Simulation summary

Formula; Symmetry; Case; Method; Result
Pt5Cu6Zn; Immm; (001) surface, 5.7 Å film; hybrid DFT (HSE06); calculated band gap 0.00 eV
(110)-oriented RbPS₃ surface; Immm; 5.4 Å film; hybrid DFT (HSE06); electron affinity 2.73 eV